{"compound": "Sr2Ir4ZnGa3", "space_group": "P-4m2", "method": "r2SCAN", "reflectance at 450 nm [%]": 55, "reflectance at 550 nm [%]": 57, "reflectance at 633 nm [%]": 56, "reflectance at 650 nm [%]": 57}